BeCuP (R-3m) by PET-OMAD-S (machine-learned potential) => formation energy -0.2 eV atom⁻¹
ScAl2N3 (P-6m2), -1.5% uniaxial strain along [1-100] by MACE-MPA-0 (machine-learned potential) => strain-induced change in total energy 1.247 meV per atom, tension-positive uniaxial stress -2.318 GPa
tetragonal AgK2O4Sb (#82) by AM05 (remark: doubtful) => orientationally averaged electronic relative permittivity εr,∞ 3.650, long-wavelength index of refraction (isotropic average) 1.910
hexagonal copper(III) fluoride (#182), -2% (10-10) biaxial strain by PET-MAD-S 1.6 (machine-learned potential) => strain-induced change in total energy 3.894 meV per atom, ⟨σ∥⟩ (tension positive) -2.971 GPa
hexagonal AuBiSr (#187) by r²SCAN => formation energy -0.8 eV atom⁻¹
1T-niobium diselenide, pressure: 2 GPa by r²SCAN+D3(BJ) => minimum optical phonon frequency ω_min at the Γ point (imaginary modes negative) 156.9 cm⁻¹
monoclinic barium indate (#12) by PBEsol => electron effective mass m* 0.29 mₑ
tetragonal N2NbZr (#123) by r²SCAN (remark: doubtful: the cell and its end members may not have kept one structure) => E_mix (ref. ZrN and NbN, both Fm-3m) 17.33 meV per atom
orthorhombic AgAuCuSbTe4 (#16) by PET-MAD-S 1.6 (machine-learned potential) (remark: without LO-TO splitting) => top zone-centre optical mode 158 cm⁻¹
tetragonal AgAlCd2Te4 (#121), -1.5% (001) biaxial strain by LDA => atomic volume 30 Å^3/atom
tetragonal CaIr2NbTi (#119) by PET-OMat-S (machine-learned potential) => atomic volume 20 Å^3/atom
tetragonal AlGe2Sb (#122) by LDA => formation energy 0.1 eV atom⁻¹